First-principles data

At the RPBE level, an ordered alloy with beryllium at a site fraction x = 1/16 on the ruthenium sublattice of Ru (P63/mmc) (charge-neutral Ru15Be cell with P-6m2 symmetry, under [0001] uniaxial tensile stress, remaining stresses zero) shows a true tensile stress at 1% strain of 4.36 GPa, a true tensile stress at 2.5% strain of 10.5 GPa, a true tensile stress at 5% strain of 19.5 GPa, a true tensile stress at 7.5% strain of 26.2 GPa, a true tensile stress at 10% strain of 29.5 GPa and a true tensile stress at 12.5% strain of 30.1 GPa.
According to RPBE, an ordered alloy with chromium at a site fraction x = 1/16 on the copper sublattice of Cu (Fm-3m) (neutral Cu15Cr cell of space group Im-3m, uniaxial tension along [110], other stress components relaxed) has a true tensile stress at 10% strain of 3.76 GPa.
According to DFT-PBEsol, W5Si3 (I4/mcm) (W5Si3-type crystal, [001] tensile test, cell otherwise free to relax) (remark: past the first instability in r2SCAN) has a true tensile stress at 37.5% strain of 33.7 GPa, a true tensile stress at 40% strain of 33.7 GPa, a true tensile stress at 42.5% strain of 33.2 GPa and a true tensile stress at 45% strain of 32.2 GPa.
According to DFT-r2SCAN, an ordered alloy with ruthenium at a site fraction x = 1/16 on the molybdenum sublattice of Mo (Im-3m) (Mo15Ru cell in Pm-3m, no net charge, uniaxial-stress tension in [100], other stress components zero) has a true tensile stress at 12.5% strain of 27.9 GPa, a true tensile stress at 13.8% strain of 27.4 GPa and a true tensile stress at 15% strain of 26.0 GPa.
At the DFT-PBEsol level, ZnO (P63mc) (wurtzite, uniaxial strain perpendicular to the (11-20) plane, in-plane lattice parameters fixed) shows a true tensile stress at 18% strain of 25.3 GPa.
According to DFT-r2SCAN, ZrO2 (P21/c) (baddeleyite lattice, a < b < c, β = 99°, stretched along [010], other σij = 0) has a true tensile stress at 1% strain of 2.43 GPa, a true tensile stress at 2.5% strain of 6.42 GPa, a true tensile stress at 5% strain of 13.3 GPa, a true tensile stress at 7.5% strain of 19.7 GPa, a true tensile stress at 8.8% strain of 22.3 GPa and a true tensile stress at 10% strain of 24.4 GPa.
At the RPBE level, Y2O3 (Ia-3) (bixbyite-type structure, in tension along [100], other stresses relaxed) shows a true tensile stress at 15% strain of 25.1 GPa and a true tensile stress at 17.5% strain of 29.2 GPa.
According to RPBE, Ni2Al3 (P-3m1) (D513 structure, in tension along [2-1-10], other stresses relaxed) has a true tensile stress at 1% strain of 1.98 GPa, a true tensile stress at 2.5% strain of 4.82 GPa, a true tensile stress at 5% strain of 9.14 GPa, a true tensile stress at 7.5% strain of 12.9 GPa, a true tensile stress at 10% strain of 16.1 GPa and a true tensile stress at 12.5% strain of 18.5 GPa.
According to DFT-r2SCAN, an ordered alloy with iridium at a site fraction x = 1/16 on the tungsten sublattice of W (Im-3m) (W15Ir cell in Pm-3m, no net charge, uniaxial-stress tension in [100], other stress components zero) has a true tensile stress at 15% strain of 25.0 GPa.
According to DFT-PBEsol, ZnS (F-43m) (stretched along [100], otherwise unconstrained) has a true tensile stress at 15% strain of 11.1 GPa, a true tensile stress at 17.5% strain of 13.3 GPa, a true tensile stress at 20% strain of 15.4 GPa, a true tensile stress at 22.5% strain of 17.5 GPa, a true tensile stress at 25% strain of 19.5 GPa and a true tensile stress at 27.5% strain of 21.4 GPa.
According to DFT-PBEsol, PtAl2 (Fm-3m) (fluorite structure, [111] tension at a constant hydrostatic pressure of 8 GPa, other stress components relaxed, stress and strain relative to the hydrostatic state) (remark: past the first instability in r2SCAN) has a true tensile stress at 25% strain of 20.0 GPa, a true tensile stress at 27.5% strain of 21.2 GPa, a true tensile stress at 30% strain of 22.1 GPa, a true tensile stress at 32.5% strain of 22.9 GPa, a true tensile stress at 33.8% strain of 22.7 GPa and a true tensile stress at 35% strain of 21.6 GPa.
At the RPBE level, an ordered alloy with gallium at a site fraction x = 1/16 on the germanium sublattice of Ge (Fd-3m) (charge-neutral Ge15Ga cell with R3m symmetry, under [111] uniaxial tensile stress, remaining stresses zero) shows a true tensile stress at 1% strain of 0.82 GPa, a true tensile stress at 2.5% strain of 2.48 GPa, a true tensile stress at 5% strain of 4.71 GPa, a true tensile stress at 7.5% strain of 6.76 GPa, a true tensile stress at 10% strain of 8.48 GPa and a true tensile stress at 12.5% strain of 9.74 GPa.